r2SCAN+rVV10 predicts that a short-circuited Mo(110)/Hf0.5Zr0.5O2(001)/Mo(110) capacitor with a polar Pca2_1 film (8 cation planes thick, ordered alloy, bcc Mo strained to fit the film, abrupt single-domain model, polarization counted from cubic fluorite, with Al in place of the metal of the electrode's first plane at its top interface, polarized toward the top interface, at the interface that the polarization points away from) (remark: not checked against measurements) has a number of contacts from film Zr to electrode Mo, normalized by interface area of 13.9 per nm², a length of the shortest contact between zirconium in the film and molybdenum in the electrode of 2.94 angstrom and a mean contact distance d(Zr_film–Mo_electrode) of 3.38 angstrom.